Calculated properties

Q: What does a mean-field microkinetic model on rev-vdW-DF2 (worse than guessing on published processes) give for thermal ALD of NiAl on Al-terminated NiAl(100) using Ni(CH2CHCH2)2 and then Al(CH3)3 (doses: 10 Pa for 2 s then 100 Pa for 10 s, with 5 s purges) (remark: this model missed its lab check; growth from the precursor alone may be false; the model has no sink for the precursor's carbon, so any that stays limits growth; the cycles deposit an excess of the co-reactant's metal, with solid C favoured; the co-reactant alone keeps depositing its own metal)?
A: The net number of Al atoms deposited per unit area per cycle at 400 °C is 3.6 atoms/nm² and the net number of Ni atoms deposited per unit area per cycle at 400 °C is 0.00 atoms/nm².

Task: estimate the result of a mean-field microkinetic model on optB88-vdW//rev-vdW-DF2 (worse than guessing on published processes) for thermal ALD of CuAl on Al/Cu-terminated η2-CuAl(001) (axes b < c < a) from [Cu(Me-amd)]2, then Al(CH3)2Cl, then H2 (doses: 10 Pa for 2 s then 100 Pa for 10 s then 100 Pa for 10 s, with 5 s purges, Me-amd: N,N'-dimethylacetamidinate) (remark: this model missed its lab check; growth from the precursor alone may be false; the precursor already loosens a ligand as it lands; the model has no sink for the precursor's carbon, so any that stays limits growth; saturation is unsure, as dense layers rebuild the surface; no growth of CuAl, with solid C favoured; that may be false, as this functional puts deposition too far uphill).
Answer: net number of Al atoms deposited per unit area per cycle at 100 °C 0.00 atoms/nm² and net number of Cu atoms deposited per unit area per cycle at 100 °C 0.0085 atoms/nm²